Formula & Space group & Functional & N(E) within ~0.2 eV of E_F [states/eV per atom] & Mean magnitude of the group velocity on the Fermi surface [10⁵ m/s] & Near-E_F spin polarization [%] & Maximum spin magnetic moment on a single atom [μ_B] \\
\hline
MgFeO₂ & P4/mmm & DFT (LDA) & 0.463 & 3.793 & -58.87 & 2.314 \\